* Ca3Se2Te (space group P-3m1), at 3 GPa: r2SCAN (remark: without LO-TO splitting) highest Γ-point phonon frequency 262 1/cm
* RhNiZn2 (space group P4/mmm): r2SCAN (remark: without LO-TO splitting) highest Γ-point phonon frequency 276 1/cm